When the gas-phase reaction Hf(CH3)2Cp2 + Si(OH)(CH3)(OSiH3)2 → Hf(OSi(CH3)(OSiH3)2)(CH3)2Cp + CpH (second reactant: a molecular model of a silanol beside a methyl; surface modeled: a low-k organosilicate) is calculated with transition-state theory with Eckart tunneling on PW6B95-D3(BJ)//ωB97X-D3(BJ) (remark: not checked against measurements; part of the path wasn't followed, so the barrier may be higher), the base-10 logarithm of the limiting high-pressure rate constant k∞ in cm³ molecule⁻¹ s⁻¹ at 100 °C is -25.4, the base-10 logarithm of the limiting high-pressure rate constant k∞ in cm³ molecule⁻¹ s⁻¹ at 200 °C is -23.8, the base-10 logarithm of the limiting high-pressure rate constant k∞ in cm³ molecule⁻¹ s⁻¹ at 300 °C is -22.6 and the base-10 logarithm of the limiting high-pressure rate constant k∞ in cm³ molecule⁻¹ s⁻¹ at 400 °C is -21.8. When the oxidative addition reaction Rh(CH₂CHCH₂)(CO)₂ + Si₂H₆ → Rh(CH₂CHCH₂)(SiH₃)₂(CO)₂ in the gas phase is calculated with transition-state theory with Eckart tunneling on ωB97M-V//ωB97X-D3(BJ) (remark: this method missed its lab check on rates; may be far slower at low pressure), the base-10 logarithm of the limiting high-pressure rate constant k∞ in cm³ molecule⁻¹ s⁻¹ at 100 °C is -19.4, the base-10 logarithm of the limiting high-pressure rate constant k∞ in cm³ molecule⁻¹ s⁻¹ at 200 °C is -18.4, the base-10 logarithm of the limiting high-pressure rate constant k∞ in cm³ molecule⁻¹ s⁻¹ at 300 °C is -17.8 and the base-10 logarithm of the limiting high-pressure rate constant k∞ in cm³ molecule⁻¹ s⁻¹ at 400 °C is -17.3. We ran transition-state theory with Eckart tunneling on PW6B95-D3(BJ)//ωB97X-D3(BJ) on the gas-phase silylation Ir(EtCp)(cod) + SiH4 → Ir(SiH3)(cod) + EtCpH (EtCpH: 1-ethylcyclopentadiene, cod: 1,5-cyclooctadiene) (remark: not checked against measurements) and found that its base-10 logarithm of the limiting high-pressure rate constant k∞ in cm³ molecule⁻¹ s⁻¹ at 100 °C is -34.2, its base-10 logarithm of the limiting high-pressure rate constant k∞ in cm³ molecule⁻¹ s⁻¹ at 200 °C is -28.6, its base-10 logarithm of the limiting high-pressure rate constant k∞ in cm³ molecule⁻¹ s⁻¹ at 300 °C is -25.9 and its base-10 logarithm of the limiting high-pressure rate constant k∞ in cm³ molecule⁻¹ s⁻¹ at 400 °C is -24.0. When the gas-phase ligand-exchange reaction SiHCl₃ + AlH₃ → SiH₂Cl₂ + AlH₂Cl is calculated with transition-state theory with Eckart tunneling on ωB97M-V//ωB97X-D3(BJ) (remark: not checked against measurements; overstated, as the saddle lies below the reactants), the base-10 logarithm of the limiting high-pressure rate constant k∞ in cm³ molecule⁻¹ s⁻¹ at 100 °C is -14.5, the base-10 logarithm of the limiting high-pressure rate constant k∞ in cm³ molecule⁻¹ s⁻¹ at 200 °C is -14.3, the base-10 logarithm of the limiting high-pressure rate constant k∞ in cm³ molecule⁻¹ s⁻¹ at 300 °C is -14.1 and the base-10 logarithm of the limiting high-pressure rate constant k∞ in cm³ molecule⁻¹ s⁻¹ at 400 °C is -14.0. When the gas-phase ligand exchange Cu(Me-amd) + Si2H6 → CuH + CH3NC(CH3)N(CH3)SiH2SiH3 (Me-amd: N,N'-dimethylacetamidinate) is calculated with transition-state theory with Eckart tunneling on PW6B95-D3(BJ)//ωB97X-D3(BJ) (remark: not checked against measurements; overstated, as the saddle lies below the reactants; the pair may be trapped as a complex), the base-10 logarithm of the limiting high-pressure rate constant k∞ in cm³ molecule⁻¹ s⁻¹ at 100 °C is -9.6, the base-10 logarithm of the limiting high-pressure rate constant k∞ in cm³ molecule⁻¹ s⁻¹ at 200 °C is -9.8, the base-10 logarithm of the limiting high-pressure rate constant k∞ in cm³ molecule⁻¹ s⁻¹ at 300 °C is -10.2 and the base-10 logarithm of the limiting high-pressure rate constant k∞ in cm³ molecule⁻¹ s⁻¹ at 400 °C is -10.9. When the gas-phase ligand-exchange reaction AlH(CH₃)₂ + BCl₃ → AlH(CH₃)Cl + BCl₂CH₃ is calculated with transition-state theory with Eckart tunneling on r²SCAN-D4//ωB97X-D3(BJ) (remark: not checked against measurements; overstated, as the saddle lies below the reactants), the base-10 logarithm of the limiting high-pressure rate constant k∞ in cm³ molecule⁻¹ s⁻¹ at 100 °C is -15.2, the base-10 logarithm of the limiting high-pressure rate constant k∞ in cm³ molecule⁻¹ s⁻¹ at 200 °C is -15.1, the base-10 logarithm of the limiting high-pressure rate constant k∞ in cm³ molecule⁻¹ s⁻¹ at 300 °C is -14.9 and the base-10 logarithm of the limiting high-pressure rate constant k∞ in cm³ molecule⁻¹ s⁻¹ at 400 °C is -14.8. When the oxidative addition reaction CuCl + HCl → CuHCl₂ in the gas phase is calculated with transition-state theory with Eckart tunneling on CCSD(T)//ωB97X-D3(BJ) (remark: the same calculation in ωB97M-V missed its lab check on rates; needs a change of spin, so may be far slower; may be far slower at low pressure; a path in another spin may be far faster; its basis overbinds saddles with such heavy atoms, so the barrier is probably too low), the common logarithm of the limiting high-pressure second-order rate constant in cm³/(molecule·s) at 100 °C via the triplet pathway is -46.8, the common logarithm of the limiting high-pressure second-order rate constant in cm³/(molecule·s) at 200 °C via the triplet pathway is -39.3, the common logarithm of the limiting high-pressure second-order rate constant in cm³/(molecule·s) at 300 °C via the triplet pathway is -34.3 and the common logarithm of the limiting high-pressure second-order rate constant in cm³/(molecule·s) at 400 °C via the triplet pathway is -30.8. When the gas-phase reaction SiH₃N(CH₃)₂ + HI → SiH₂IN(CH₃)₂ + H₂ is calculated with transition-state theory with Eckart tunneling on CCSD(T)//ωB97X-D3(BJ) (remark: the same calculation in ωB97M-V missed its lab check on rates; its basis overbinds saddles with such heavy atoms, so the barrier is probably too low), the base-10 logarithm of the limiting high-pressure rate constant k∞ in cm³ molecule⁻¹ s⁻¹ at 100 °C is -29.6, the base-10 logarithm of the limiting high-pressure rate constant k∞ in cm³ molecule⁻¹ s⁻¹ at 200 °C is -26.2, the base-10 logarithm of the limiting high-pressure rate constant k∞ in cm³ molecule⁻¹ s⁻¹ at 300 °C is -23.9 and the base-10 logarithm of the limiting high-pressure rate constant k∞ in cm³ molecule⁻¹ s⁻¹ at 400 °C is -22.3. When the gas-phase reaction WCl5 + C6H5OH → W(OC6H5)Cl4 + HCl (second reactant: a molecular model of a phenolic hydroxyl; surface modeled: an oxidised carbon mask, or a resist) is calculated with transition-state theory with Eckart tunneling on PBE0-D3(BJ)//ωB97X-D3(BJ) (remark: not checked against measurements; strong spin-orbit coupling is left out), the base-10 logarithm of the limiting high-pressure rate constant k∞ in cm³ molecule⁻¹ s⁻¹ at 100 °C is -15.9, the base-10 logarithm of the limiting high-pressure rate constant k∞ in cm³ molecule⁻¹ s⁻¹ at 200 °C is -15.8, the base-10 logarithm of the limiting high-pressure rate constant k∞ in cm³ molecule⁻¹ s⁻¹ at 300 °C is -15.7 and the base-10 logarithm of the limiting high-pressure rate constant k∞ in cm³ molecule⁻¹ s⁻¹ at 400 °C is -15.6. We ran transition-state theory with Eckart tunneling on PBE0-D3(BJ)//ωB97X-D3(BJ) on the gas-phase ligand exchange Hf(N(CH3)2)4 + BH3 → HfH(N(CH3)2)3 + BH2N(CH3)2 (remark: not checked against measurements; in ωB97M-V at 300 °C it's limited by collisions, so only an upper bound; overstated, as the saddle lies below the reactants; the pair may be trapped as a complex) and found that its base-10 logarithm of the limiting high-pressure rate constant k∞ in cm³ molecule⁻¹ s⁻¹ at 100 °C is -9.2, its base-10 logarithm of the limiting high-pressure rate constant k∞ in cm³ molecule⁻¹ s⁻¹ at 200 °C is -9.2, its base-10 logarithm of the limiting high-pressure rate constant k∞ in cm³ molecule⁻¹ s⁻¹ at 300 °C is -9.1 and its base-10 logarithm of the limiting high-pressure rate constant k∞ in cm³ molecule⁻¹ s⁻¹ at 400 °C is -9.1. When the gas-phase protolysis SiF4 + CH3OH → SiF3OCH3 + HF is calculated with transition-state theory with Eckart tunneling on PBE0-D3(BJ)//ωB97X-D3(BJ) (remark: the same calculation in ωB97M-V missed its lab check on rates), the base-10 logarithm of the limiting high-pressure rate constant k∞ in cm³ molecule⁻¹ s⁻¹ at 100 °C is -24.0, the base-10 logarithm of the limiting high-pressure rate constant k∞ in cm³ molecule⁻¹ s⁻¹ at 200 °C is -21.8, the base-10 logarithm of the limiting high-pressure rate constant k∞ in cm³ molecule⁻¹ s⁻¹ at 300 °C is -20.4 and the base-10 logarithm of the limiting high-pressure rate constant k∞ in cm³ molecule⁻¹ s⁻¹ at 400 °C is -19.3. When the oxidative addition reaction Co(CO)₂(NO) + HCl → CoHCl(CO)₂(NO) in the gas phase is calculated with transition-state theory with Eckart tunneling on ωB97M-V//ωB97X-D3(BJ) (remark: this method missed its lab check on rates; spin-contaminated; may be far slower at low pressure), the base-10 logarithm of the limiting high-pressure rate constant k∞ in cm³ molecule⁻¹ s⁻¹ at 100 °C is -16.5, the base-10 logarithm of the limiting high-pressure rate constant k∞ in cm³ molecule⁻¹ s⁻¹ at 200 °C is -15.8, the base-10 logarithm of the limiting high-pressure rate constant k∞ in cm³ molecule⁻¹ s⁻¹ at 300 °C is -15.3 and the base-10 logarithm of the limiting high-pressure rate constant k∞ in cm³ molecule⁻¹ s⁻¹ at 400 °C is -15.0. We ran transition-state theory with Eckart tunneling on ωB97M-V//ωB97X-D3(BJ) on the bimolecular gas-phase abstraction step H + WF₅ → WF₄ + HF (remark: not checked against measurements; spin-contaminated; strong spin-orbit coupling is left out) and found that its base-10 logarithm of the limiting high-pressure rate constant k∞ in cm³ molecule⁻¹ s⁻¹ at 100 °C is -19.9, its base-10 logarithm of the limiting high-pressure rate constant k∞ in cm³ molecule⁻¹ s⁻¹ at 200 °C is -18.5, its base-10 logarithm of the limiting high-pressure rate constant k∞ in cm³ molecule⁻¹ s⁻¹ at 300 °C is -17.4 and its base-10 logarithm of the limiting high-pressure rate constant k∞ in cm³ molecule⁻¹ s⁻¹ at 400 °C is -16.5. When the gas-phase reaction HCl + cyclo[OSiH2OSiH2] → HOSiH2OSiH2Cl (second reactant: a molecular model of a siloxane ring of two Si; surface modeled: silica) is calculated with transition-state theory with Eckart tunneling on PBE0-D3(BJ)//ωB97X-D3(BJ) (remark: not checked against measurements; part of the path wasn't followed, so the barrier may be higher), the base-10 logarithm of the limiting high-pressure rate constant k∞ in cm³ molecule⁻¹ s⁻¹ at 100 °C is -16.5, the base-10 logarithm of the limiting high-pressure rate constant k∞ in cm³ molecule⁻¹ s⁻¹ at 200 °C is -15.7, the base-10 logarithm of the limiting high-pressure rate constant k∞ in cm³ molecule⁻¹ s⁻¹ at 300 °C is -15.1 and the base-10 logarithm of the limiting high-pressure rate constant k∞ in cm³ molecule⁻¹ s⁻¹ at 400 °C is -14.7. When the gas-phase addition Ta((CH3)3CN)(N(CH3)2)3 + H2 → TaH((CH3)3CNH)(N(CH3)2)3 is calculated with transition-state theory with Eckart tunneling on PW6B95-D3(BJ)//ωB97X-D3(BJ) (remark: not checked against measurements; may be far slower at low pressure), the base-10 logarithm of the limiting high-pressure rate constant k∞ in cm³ molecule⁻¹ s⁻¹ at 100 °C is -27.6, the base-10 logarithm of the limiting high-pressure rate constant k∞ in cm³ molecule⁻¹ s⁻¹ at 200 °C is -24.4, the base-10 logarithm of the limiting high-pressure rate constant k∞ in cm³ molecule⁻¹ s⁻¹ at 300 °C is -22.3 and the base-10 logarithm of the limiting high-pressure rate constant k∞ in cm³ molecule⁻¹ s⁻¹ at 400 °C is -20.7. When the oxidative addition reaction Rh(CH₂CHCH₂)(CO) + Si₂H₆ → Rh(CH₂CHCH₂)(SiH₃)₂(CO) in the gas phase is calculated with transition-state theory with Eckart tunneling on PBE0-D3(BJ)//ωB97X-D3(BJ) (remark: the same calculation in ωB97M-V missed its lab check on rates; in ωB97M-V at 300 °C it's limited by collisions, so only an upper bound; overstated, as the saddle lies below the reactants; may be far slower at low pressure), the base-10 logarithm of the limiting high-pressure rate constant k∞ in cm³ molecule⁻¹ s⁻¹ at 100 °C is -9.5, the base-10 logarithm of the limiting high-pressure rate constant k∞ in cm³ molecule⁻¹ s⁻¹ at 200 °C is -9.4, the base-10 logarithm of the limiting high-pressure rate constant k∞ in cm³ molecule⁻¹ s⁻¹ at 300 °C is -9.4 and the base-10 logarithm of the limiting high-pressure rate constant k∞ in cm³ molecule⁻¹ s⁻¹ at 400 °C is -9.4. When the reaction Zn(C₂H₅)₂(g) + SiH₂Cl₂(g) → Zn(SiHCl₂)(C₂H₅)(g) + C₂H₆(g) is calculated with transition-state theory with Eckart tunneling on PBE0-D3(BJ)//ωB97X-D3(BJ) (remark: not checked against measurements), the base-10 logarithm of the limiting high-pressure rate constant k∞ in cm³ molecule⁻¹ s⁻¹ at 100 °C is -32.5, the base-10 logarithm of the limiting high-pressure rate constant k∞ in cm³ molecule⁻¹ s⁻¹ at 200 °C is -28.9, the base-10 logarithm of the limiting high-pressure rate constant k∞ in cm³ molecule⁻¹ s⁻¹ at 300 °C is -26.5 and the base-10 logarithm of the limiting high-pressure rate constant k∞ in cm³ molecule⁻¹ s⁻¹ at 400 °C is -24.8. When the gas-phase reaction Al(CH3)3 + Si(OH)(CH3)(OSiH3)2 → Al(OSi(CH3)(OSiH3)2)(CH3)2 + CH4 (second reactant: a molecular model of a silanol beside a methyl; surface modeled: a low-k organosilicate) is calculated with transition-state theory with Eckart tunneling on PBE0-D3(BJ)//ωB97X-D3(BJ) (remark: not checked against measurements; overstated, as the saddle lies below the reactants), the base-10 logarithm of the limiting high-pressure rate constant k∞ in cm³ molecule⁻¹ s⁻¹ at 100 °C is -11.5, the base-10 logarithm of the limiting high-pressure rate constant k∞ in cm³ molecule⁻¹ s⁻¹ at 200 °C is -12.5, the base-10 logarithm of the limiting high-pressure rate constant k∞ in cm³ molecule⁻¹ s⁻¹ at 300 °C is -13.1 and the base-10 logarithm of the limiting high-pressure rate constant k∞ in cm³ molecule⁻¹ s⁻¹ at 400 °C is -13.5. We ran transition-state theory with Eckart tunneling on PW6B95-D3(BJ)//ωB97X-D3(BJ) on the gas-phase ligand exchange MoO2F2 + SiH2Cl2 → MoO2ClF + SiH2ClF (remark: not checked against measurements) and found that its base-10 logarithm of the limiting high-pressure rate constant k∞ in cm³ molecule⁻¹ s⁻¹ at 100 °C is -21.2, its base-10 logarithm of the limiting high-pressure rate constant k∞ in cm³ molecule⁻¹ s⁻¹ at 200 °C is -19.9, its base-10 logarithm of the limiting high-pressure rate constant k∞ in cm³ molecule⁻¹ s⁻¹ at 300 °C is -19.0 and its base-10 logarithm of the limiting high-pressure rate constant k∞ in cm³ molecule⁻¹ s⁻¹ at 400 °C is -18.3. We ran transition-state theory with Eckart tunneling on ωB97M-V//ωB97X-D3(BJ) on the gas-phase reaction SiCl(CH3)3 + SiH(NH2)3 → SiH(CH3)3 + SiCl(NH2)3 (second reactant: a molecular model of a hydride on nitride; surface modeled: silicon nitride) (remark: not checked against measurements) and found that its base-10 logarithm of the limiting high-pressure rate constant k∞ in cm³ molecule⁻¹ s⁻¹ at 100 °C is -35.5, its base-10 logarithm of the limiting high-pressure rate constant k∞ in cm³ molecule⁻¹ s⁻¹ at 200 °C is -31.3, its base-10 logarithm of the limiting high-pressure rate constant k∞ in cm³ molecule⁻¹ s⁻¹ at 300 °C is -28.5 and its base-10 logarithm of the limiting high-pressure rate constant k∞ in cm³ molecule⁻¹ s⁻¹ at 400 °C is -26.5. When ligand exchange between Rh(CH₂CHCH₂)(CO)₂ and SiH₃N(CH₃)₂ to give Rh(N(CH₃)₂)(CO)₂ and SiH₃CH₂CHCH₂ in the gas phase is calculated with transition-state theory with Eckart tunneling on PBE0-D3(BJ)//ωB97X-D3(BJ) (remark: not checked against measurements), the base-10 logarithm of the limiting high-pressure rate constant k∞ in cm³ molecule⁻¹ s⁻¹ at 100 °C is -33.3, the base-10 logarithm of the limiting high-pressure rate constant k∞ in cm³ molecule⁻¹ s⁻¹ at 200 °C is -29.8, the base-10 logarithm of the limiting high-pressure rate constant k∞ in cm³ molecule⁻¹ s⁻¹ at 300 °C is -27.5 and the base-10 logarithm of the limiting high-pressure rate constant k∞ in cm³ molecule⁻¹ s⁻¹ at 400 °C is -25.9. When the gas-phase abstraction Ni(tmeda)Cl2 + CH3 → Ni(CH3N(CH3)CH2CHN(CH3)CH3)Cl2 + CH4 (tmeda: tetramethylethylenediamine) is calculated with transition-state theory with Eckart tunneling on r²SCAN-D4//ωB97X-D3(BJ) (remark: not checked against measurements; spin-contaminated), the base-10 logarithm of the limiting high-pressure rate constant k∞ in cm³ molecule⁻¹ s⁻¹ at 100 °C is -16.0, the base-10 logarithm of the limiting high-pressure rate constant k∞ in cm³ molecule⁻¹ s⁻¹ at 200 °C is -15.6, the base-10 logarithm of the limiting high-pressure rate constant k∞ in cm³ molecule⁻¹ s⁻¹ at 300 °C is -15.2 and the base-10 logarithm of the limiting high-pressure rate constant k∞ in cm³ molecule⁻¹ s⁻¹ at 400 °C is -14.9. When the gas-phase ligand-exchange reaction NbCl₅ + SiH₂Cl₂ → NbHCl₄ + SiHCl₃ is calculated with transition-state theory with Eckart tunneling on PBE0-D3(BJ)//ωB97X-D3(BJ) (remark: not checked against measurements), the base-10 logarithm of the limiting high-pressure rate constant k∞ in cm³ molecule⁻¹ s⁻¹ at 100 °C is -23.0, the base-10 logarithm of the limiting high-pressure rate constant k∞ in cm³ molecule⁻¹ s⁻¹ at 200 °C is -21.3, the base-10 logarithm of the limiting high-pressure rate constant k∞ in cm³ molecule⁻¹ s⁻¹ at 300 °C is -20.2 and the base-10 logarithm of the limiting high-pressure rate constant k∞ in cm³ molecule⁻¹ s⁻¹ at 400 °C is -19.4. When the gas-phase protolysis Ir(acac)(cod) + HI → Ir(cod)I + Hacac (Hacac: acetylacetone (enol), acac: acetylacetonate, cod: 1,5-cyclooctadiene) is calculated with transition-state theory with Eckart tunneling on PBE0-D3(BJ)//ωB97X-D3(BJ) (remark: the same calculation in ωB97M-V missed its lab check on rates), the base-10 logarithm of the limiting high-pressure rate constant k∞ in cm³ molecule⁻¹ s⁻¹ at 100 °C is -16.1, the base-10 logarithm of the limiting high-pressure rate constant k∞ in cm³ molecule⁻¹ s⁻¹ at 200 °C is -15.6, the base-10 logarithm of the limiting high-pressure rate constant k∞ in cm³ molecule⁻¹ s⁻¹ at 300 °C is -15.2 and the base-10 logarithm of the limiting high-pressure rate constant k∞ in cm³ molecule⁻¹ s⁻¹ at 400 °C is -15.0. We ran transition-state theory with Eckart tunneling on r²SCAN-D4//ωB97X-D3(BJ) on the gas-phase reaction MoCl5 + cyclo[OSiH2OSiH2] → Mo(OSiH2OSiH2Cl)Cl4 (second reactant: a molecular model of a siloxane ring of two Si; surface modeled: silica) (remark: not checked against measurements; overstated, as the saddle lies below the reactants) and found that its base-10 logarithm of the limiting high-pressure rate constant k∞ in cm³ molecule⁻¹ s⁻¹ at 100 °C is -10.3, its base-10 logarithm of the limiting high-pressure rate constant k∞ in cm³ molecule⁻¹ s⁻¹ at 200 °C is -11.2, its base-10 logarithm of the limiting high-pressure rate constant k∞ in cm³ molecule⁻¹ s⁻¹ at 300 °C is -11.9 and its base-10 logarithm of the limiting high-pressure rate constant k∞ in cm³ molecule⁻¹ s⁻¹ at 400 °C is -12.3. We ran transition-state theory with Eckart tunneling on ωB97M-V//ωB97X-D3(BJ) on the gas-phase silylation Ru(Me-amd)2(CO)2 + SiH4 → Ru(Me-amd)(SiH3)(CO)2 + HMe-amd (HMe-amd: N,N'-dimethylacetamidine, Me-amd: N,N'-dimethylacetamidinate) (remark: not checked against measurements) and found that its base-10 logarithm of the limiting high-pressure rate constant k∞ in cm³ molecule⁻¹ s⁻¹ at 100 °C is -23.2, its base-10 logarithm of the limiting high-pressure rate constant k∞ in cm³ molecule⁻¹ s⁻¹ at 200 °C is -21.3, its base-10 logarithm of the limiting high-pressure rate constant k∞ in cm³ molecule⁻¹ s⁻¹ at 300 °C is -20.0 and its base-10 logarithm of the limiting high-pressure rate constant k∞ in cm³ molecule⁻¹ s⁻¹ at 400 °C is -19.1. When the gas-phase ligand-exchange reaction GaF₃ + SiH₂Cl₂ → GaClF₂ + SiH₂ClF is calculated with transition-state theory with Eckart tunneling on r²SCAN-D4//ωB97X-D3(BJ) (remark: not checked against measurements; overstated, as the saddle lies below the reactants), the base-10 logarithm of the limiting high-pressure rate constant k∞ in cm³ molecule⁻¹ s⁻¹ at 100 °C is -9.8, the base-10 logarithm of the limiting high-pressure rate constant k∞ in cm³ molecule⁻¹ s⁻¹ at 200 °C is -10.5, the base-10 logarithm of the limiting high-pressure rate constant k∞ in cm³ molecule⁻¹ s⁻¹ at 300 °C is -11.1 and the base-10 logarithm of the limiting high-pressure rate constant k∞ in cm³ molecule⁻¹ s⁻¹ at 400 °C is -11.5. When the gas-phase protolysis Ti(N(CH3)2)4 + NH3 → Ti(N(CH3)2)3(NH2) + HN(CH3)2 is calculated with transition-state theory with Eckart tunneling on r²SCAN-D4//ωB97X-D3(BJ) (remark: the same calculation in ωB97M-V missed its lab check on rates), the base-10 logarithm of the limiting high-pressure rate constant k∞ in cm³ molecule⁻¹ s⁻¹ at 100 °C is -20.6, the base-10 logarithm of the limiting high-pressure rate constant k∞ in cm³ molecule⁻¹ s⁻¹ at 200 °C is -19.3, the base-10 logarithm of the limiting high-pressure rate constant k∞ in cm³ molecule⁻¹ s⁻¹ at 300 °C is -18.4 and the base-10 logarithm of the limiting high-pressure rate constant k∞ in cm³ molecule⁻¹ s⁻¹ at 400 °C is -17.6. We ran transition-state theory with Eckart tunneling on PW6B95-D3(BJ)//ωB97X-D3(BJ) on the gas-phase reaction Si(CH3)3(N(CH3)2) + Si(OCH3)(OSiH3)3 → Si(CH3)3(OCH3) + Si(OSiH3)3(N(CH3)2) (second reactant: a molecular model of a methoxy group; surface modeled: silica) (remark: not checked against measurements; part of the path wasn't followed, so the barrier may be higher) and found that its base-10 logarithm of the limiting high-pressure rate constant k∞ in cm³ molecule⁻¹ s⁻¹ at 100 °C is -28.8, its base-10 logarithm of the limiting high-pressure rate constant k∞ in cm³ molecule⁻¹ s⁻¹ at 200 °C is -26.8, its base-10 logarithm of the limiting high-pressure rate constant k∞ in cm³ molecule⁻¹ s⁻¹ at 300 °C is -25.5 and its base-10 logarithm of the limiting high-pressure rate constant k∞ in cm³ molecule⁻¹ s⁻¹ at 400 °C is -24.5. When the gas-phase insertion reaction of SiH₂ with SiBr₄ giving SiH₂BrSiBr₃ is calculated with transition-state theory with Eckart tunneling on CCSD(T)//ωB97X-D3(BJ) (remark: the same calculation in ωB97M-V missed its lab check on rates; overstated, as the saddle lies below the reactants; may be far slower at low pressure; its basis overbinds saddles with such heavy atoms, so the barrier is probably too low), the base-10 logarithm of the limiting high-pressure rate constant k∞ in cm³ molecule⁻¹ s⁻¹ at 100 °C is -12.9, the base-10 logarithm of the limiting high-pressure rate constant k∞ in cm³ molecule⁻¹ s⁻¹ at 200 °C is -13.0, the base-10 logarithm of the limiting high-pressure rate constant k∞ in cm³ molecule⁻¹ s⁻¹ at 300 °C is -13.1 and the base-10 logarithm of the limiting high-pressure rate constant k∞ in cm³ molecule⁻¹ s⁻¹ at 400 °C is -13.1. We ran transition-state theory with Eckart tunneling on r²SCAN-D4//ωB97X-D3(BJ) on the gas-phase ligand exchange TaF5 + SiH2I2 → TaF4I + SiH2FI (remark: not checked against measurements) and found that its base-10 logarithm of the limiting high-pressure rate constant k∞ in cm³ molecule⁻¹ s⁻¹ at 100 °C is -21.3, its base-10 logarithm of the limiting high-pressure rate constant k∞ in cm³ molecule⁻¹ s⁻¹ at 200 °C is -20.0, its base-10 logarithm of the limiting high-pressure rate constant k∞ in cm³ molecule⁻¹ s⁻¹ at 300 °C is -19.0 and its base-10 logarithm of the limiting high-pressure rate constant k∞ in cm³ molecule⁻¹ s⁻¹ at 400 °C is -18.4. We ran transition-state theory with Eckart tunneling on PW6B95-D3(BJ)//ωB97X-D3(BJ) on the gas-phase ligand-exchange reaction Si(CH₃)₄ + AlCl₃ → SiCl(CH₃)₃ + Al(CH₃)Cl₂ (remark: not checked against measurements) and found that its base-10 logarithm of the limiting high-pressure rate constant k∞ in cm³ molecule⁻¹ s⁻¹ at 100 °C is -27.9, its base-10 logarithm of the limiting high-pressure rate constant k∞ in cm³ molecule⁻¹ s⁻¹ at 200 °C is -25.0, its base-10 logarithm of the limiting high-pressure rate constant k∞ in cm³ molecule⁻¹ s⁻¹ at 300 °C is -23.2 and its base-10 logarithm of the limiting high-pressure rate constant k∞ in cm³ molecule⁻¹ s⁻¹ at 400 °C is -21.8.